First-principles data

Q: What does r2SCAN+rVV10 give for a free-standing (011) slab of polar orthorhombic (Pca21) Hf0.5Zr0.5O2 with 8 cation layers (c-axis polarization, alternating hafnium and zirconium planes, H2O uptake of 2 per 37 Å² per side) (remark: not checked against measurements; it may have no barrier to the lower form; only metastable)?
A: The cation layer 7–8 spacing change vs. bulk (layer 1 at the positive polar face) is -8.4 %.